Computed values

DFT (r2SCAN) predicts that GaNi$_{2}$As (P2$_{1}$/c) has an average Bader volume per Ni atom of 11.9 Å3, an average Bader volume per Ga atom of 13.6 Å3 and an average Bader volume per As atom of 16.1 Å3. r2SCAN+rVV10 predicts that C2H5K2NO5S2 (P21/c) has an average Bader volume per K atom of 19.8 Å3, an average Bader volume per C atom of 6.4 Å3, an average Bader volume per O atom of 16.9 Å3, an average Bader volume per N atom of 12.3 Å3, an average Bader volume per H atom of 3.8 Å3 and an average Bader volume per S atom of 19.3 Å3. r2SCAN+rVV10 predicts that Ag$_{2}$NaSbBr$_{8}$ (P2/m) has an average Bader volume per Na atom of 9.1 Å3, an average Bader volume per Ag atom of 18.7 Å3, an average Bader volume per Sb atom of 18.0 Å3 and an average Bader volume per Br atom of 35.2 Å3. r2SCAN+U gives K2Cu3Ge5O14 (P-1) an average Bader volume per K atom of 20.7 Å3, an average Bader volume per Cu atom of 10.3 Å3, an average Bader volume per Ge atom of 7.6 Å3 and an average Bader volume per O atom of 15.1 Å3. DFT (r2SCAN) predicts that pyrite-type FeSe$_{2}$ has an average Bader volume per Fe atom of 10.5 Å3 and an average Bader volume per Se atom of 18.8 Å3. DFT (r2SCAN) gives OsCrBaO$_{6}$ (P312) an average Bader volume per Ba atom of 25.4 Å3, an average Bader volume per Cr atom of 7.2 Å3, an average Bader volume per Os atom of 10.0 Å3 and an average Bader volume per O atom of 14.6 Å3. DFT (r2SCAN) gives AlFe (P4/mmm) an average Bader volume per Fe atom of 17.5 Å3 and an average Bader volume per Al atom of 7.8 Å3. DFT (r2SCAN) predicts that SrPd9Ge2 (I41/amd) has an average Bader volume per Sr atom of 18.1 Å3, an average Bader volume per Pd atom of 17.3 Å3 and an average Bader volume per Ge atom of 13.5 Å3. DFT (r2SCAN) gives Zn$_{5}$Rh$_{6}$Ca (Immm) an average Bader volume per Ca atom of 10.5 Å3, an average Bader volume per Rh atom of 17.3 Å3 and an average Bader volume per Zn atom of 11.2 Å3. DFT (r2SCAN) predicts that Sn$_{3}$VLa (P6$_{3}$/mmc) has an average Bader volume per La atom of 23.9 Å3, an average Bader volume per V atom of 13.5 Å3 and an average Bader volume per Sn atom of 29.2 Å3. DFT (r2SCAN) predicts that Cr$_{2}$Sb$_{3}$ (C2/m) has an average Bader volume per Cr atom of 13.4 Å3 and an average Bader volume per Sb atom of 29.7 Å3. DFT (r2SCAN) gives AuPt$_{3}$Sr$_{2}$Ge$_{4}$ (P-4m2) an average Bader volume per Sr atom of 17.8 Å3, an average Bader volume per Pt atom of 24.7 Å3, an average Bader volume per Au atom of 23.1 Å3 and an average Bader volume per Ge atom of 17.0 Å3. DFT (r2SCAN) gives In$_{2}$Pd$_{2}$Ba$_{7}$ (Cmmm) an average Bader volume per Ba atom of 36.8 Å3, an average Bader volume per Pd atom of 44.3 Å3 and an average Bader volume per In atom of 60.0 Å3. DFT (r2SCAN) predicts that Mg3ZnGa4 (C2/m) has an average Bader volume per Mg atom of 7.0 Å3, an average Bader volume per Zn atom of 22.2 Å3 and an average Bader volume per Ga atom of 26.6 Å3. r2SCAN+rVV10 predicts that Y$_{5}$Te$_{4}$S (I4/mmm) has an average Bader volume per Y atom of 17.3 Å3, an average Bader volume per Te atom of 39.3 Å3 and an average Bader volume per S atom of 30.3 Å3. DFT (r2SCAN) gives Li$_{3}$CsCl$_{4}$ (Cmcm) an average Bader volume per Cs atom of 36.1 Å3, an average Bader volume per Li atom of 3.7 Å3 and an average Bader volume per Cl atom of 34.4 Å3. r2SCAN+rVV10 gives RhScCl$_{6}$ (C2) an average Bader volume per Sc atom of 9.5 Å3, an average Bader volume per Rh atom of 13.2 Å3 and an average Bader volume per Cl atom of 27.4 Å3. DFT (r2SCAN) gives Ti$_{2}$CN (P4/mmm) an average Bader volume per Ti atom of 7.7 Å3, an average Bader volume per C atom of 12.3 Å3 and an average Bader volume per N atom of 11.4 Å3. r2SCAN+rVV10 predicts that Rb2LuScS4 (P-3m1) has an average Bader volume per Rb atom of 26.1 Å3, an average Bader volume per Lu atom of 13.7 Å3, an average Bader volume per Sc atom of 10.5 Å3 and an average Bader volume per S atom of 30.5 Å3. r2SCAN+rVV10 predicts that Bi$_{3}$O$_{2}$Se$_{3}$ (I4/mmm) has an average Bader volume per Bi atom of 21.2 Å3, an average Bader volume per O atom of 12.4 Å3 and an average Bader volume per Se atom of 30.7 Å3. DFT (r2SCAN) predicts that Sc$_{8}$GeTe$_{4}$Se$_{3}$ (R-3m) has an average Bader volume per Sc atom of 12.1 Å3, an average Bader volume per Ge atom of 31.6 Å3, an average Bader volume per Te atom of 37.2 Å3 and an average Bader volume per Se atom of 30.2 Å3. DFT (r2SCAN) gives PtRhFe$_{2}$ (P4/mmm) an average Bader volume per Fe atom of 10.0 Å3, an average Bader volume per Rh atom of 15.8 Å3 and an average Bader volume per Pt atom of 18.3 Å3. DFT (r2SCAN) predicts that Mo$_{6}$NbTa (Amm2) has an average Bader volume per Ta atom of 15.4 Å3, an average Bader volume per Nb atom of 14.5 Å3 and an average Bader volume per Mo atom of 16.5 Å3. r2SCAN+rVV10 gives KAlTe2 (I4/mcm) an average Bader volume per K atom of 21.2 Å3, an average Bader volume per Al atom of 8.4 Å3 and an average Bader volume per Te atom of 48.6 Å3. DFT (r2SCAN) predicts that Mg2NbPd9 (P4/mmm) has an average Bader volume per Mg atom of 5.5 Å3, an average Bader volume per Nb atom of 12.5 Å3 and an average Bader volume per Pd atom of 17.7 Å3. DFT (r2SCAN) gives ZnAuLa$_{4}$ (Pnma) an average Bader volume per La atom of 28.9 Å3, an average Bader volume per Au atom of 36.6 Å3 and an average Bader volume per Zn atom of 32.2 Å3. DFT (r2SCAN) predicts that KSbBrF3 (P-1) has an average Bader volume per K atom of 20.2 Å3, an average Bader volume per Sb atom of 18.5 Å3, an average Bader volume per Br atom of 39.5 Å3 and an average Bader volume per F atom of 15.5 Å3. DFT (r2SCAN) gives SnZn$_{8}$Au$_{6}$ (R-3) an average Bader volume per Au atom of 22.8 Å3, an average Bader volume per Zn atom of 14.0 Å3 and an average Bader volume per Sn atom of 19.5 Å3. DFT (r2SCAN) gives BaPd5Ge2 (Immm) an average Bader volume per Ba atom of 24.4 Å3, an average Bader volume per Pd atom of 19.0 Å3 and an average Bader volume per Ge atom of 14.9 Å3. DFT (r2SCAN) gives LaCeH2Se2 (P-6m2) an average Bader volume per La atom of 20.4 Å3, an average Bader volume per Ce atom of 19.8 Å3, an average Bader volume per H atom of 8.3 Å3 and an average Bader volume per Se atom of 29.9 Å3. DFT (r2SCAN) gives Y3Mg3Pt2Cu (P-62m) an average Bader volume per Y atom of 16.7 Å3, an average Bader volume per Mg atom of 8.0 Å3, an average Bader volume per Pt atom of 38.7 Å3 and an average Bader volume per Cu atom of 39.1 Å3. r2SCAN+rVV10 predicts that Au$_{6}$Rb$_{3}$CsS$_{5}$ (P31m) has an average Bader volume per Cs atom of 38.6 Å3, an average Bader volume per Rb atom of 27.0 Å3, an average Bader volume per Au atom of 29.8 Å3 and an average Bader volume per S atom of 27.8 Å3.